* (110) WMo$_2$ surface [#139], 6.7 Å film: r²SCAN E$_{vac}$ − E$_F$ 4.76 eV
* AlIn5As6 [Cm], (010) surface, 6.4 Å film: GGA-PBE ionisation energy 4.99 eV
* MgTiO$_3$ (magnesium titanium trioxide) [#12], P$_{\mathrm{O}}$ (3-fold site), 1 in 18: GGA-PBE (remark: doubtful: it includes the strain energy of another functional's geometry) substitution energy 7.04 eV
* Mg$_5$S$_4$Te [#119]: GGA-PBEsol cell volume per atom 24.4 Å3/atom
* RuCu$_2$Al$_6$ [#164], neutral V$_{\mathrm{Ru}}$, 36-atom cell, from the pure elements: WC (remark: doubtful: it includes the strain energy of another functional's geometry) energy of formation 1.33 eV
* Ga$_2$NP [#156], neutral V$_{\mathrm{P}}$ (site 1 of 2), 32-atom cell: r²SCAN average outward relaxation of the first-neighbor shell around the defect -0.109 Å, maximum displacement of a host atom from its unrelaxed position 0.501 Å
* MgCl$_2$ (anhydrous magnesium chloride) [#51]: HSE theoretical energy gap 5.82 eV; vs expt.: MgCl2 (R-3m): band gap = 9.2 eV
* beta-AgI [P63mc], Br substituting for I, 1 in 18: LDA theoretical maximum gap around the Fermi energy 1.100 eV, theoretical energy separation between the highest filled and lowest empty states 1.100 eV; vs expt.: undoped AgI (wurtzite, P63mc): band gap = 2.8 eV (300 K)
* HfSnSe$_4$, 2D slab: GGA-PBEsol (remark: doubtful: the cell and its end members may not have kept one structure) ΔE$_{mix}$ vs. isostructural 2D SnSe$_2$ and 2D HfSe$_2$ 54.84 meV atom⁻¹
* TlAlBr4 [C2/m]: LDA (remark: doubtful) harmonic average of the effective mass of holes over crystal directions 1.170 m0
* SnGe [P63/mmc]: PBE+D3 N(E) within ~0.2 eV of E$_F$ 0.497 states/eV per atom
* LiRuGa$_4$ [#123], neutral V$_{\mathrm{Ga}}$, 24-atom cell, from the pure elements: LDA (remark: doubtful: it includes the strain energy of another functional's geometry) energy of formation 1.49 eV